{"formula": "YAuPb(1 1 0) surface", "sg": "F-43m, no. 216", "xc": "r²SCAN+rVV10", "electron work function [eV]": 3.95}
{"formula": "ZrCu2Zn", "sg": "Fm-3m", "case": "(110) surface", "xc": "DFT (r2SCAN)", "electron work function [eV]": 3.99}
{"formula": "Mg₂In(0 1 0) surface", "sg": "Cmcm, no. 63", "xc": "DFT (r2SCAN)", "electron work function [eV]": 3.75}
{"formula": "Ca₃La₈N₉H₂(1 0 -3) surface", "sg": "C2/m, no. 12", "xc": "r²SCAN+rVV10", "electron work function [eV]": 2.14}
{"formula": "PtGeP", "sg": "Pbca", "case": "(001) surface", "xc": "r²SCAN+rVV10", "electron work function [eV]": 5.37}
{"formula": "CrB-type ThRh(0 1 0) surface", "xc": "r²SCAN+rVV10", "electron work function [eV]": 4.00}
{"formula": "SmRh", "sg": "Pm-3m", "case": "(110) surface", "xc": "DFT (PBE)", "electron work function [eV]": 3.36}
{"formula": "NiSi3As", "sg": "P-3m1", "case": "(0001) surface, no spin", "xc": "DFT (r2SCAN)", "electron work function [eV]": 5.11}
{"formula": "Ba₂InN(1 0 -1) surface", "sg": "P2₁/m, no. 11", "xc": "r²SCAN+rVV10", "electron work function [eV]": 2.54}
{"formula": "SrPdP(0 0 1) surface", "sg": "P2₁/c, no. 14", "xc": "DFT (r2SCAN)", "electron work function [eV]": 3.44}
{"formula": "LaIr(1 0 0) surface", "sg": "Pm-3m, no. 221", "xc": "DFT (PBE)", "electron work function [eV]": 4.04}
{"formula": "Ta3BSe", "sg": "Cmcm", "case": "(010) surface", "xc": "r²SCAN+rVV10", "electron work function [eV]": 3.68}
{"formula": "SrSc₅Ru₄(0 0 1) surface", "sg": "P4/nmm, no. 129", "xc": "DFT (r2SCAN)", "electron work function [eV]": 2.48}
{"formula": "ThSi", "sg": "Cmcm", "case": "(010) surface", "xc": "DFT (PBE)", "electron work function [eV]": 2.71}
{"formula": "CoSn-type RhPb(10-10) surface", "xc": "DFT (PBE)", "electron work function [eV]": 3.92}
{"formula": "tetragonal dimolybdenum boride(1 0 1) surface", "xc": "r²SCAN+rVV10", "electron work function [eV]": 4.13}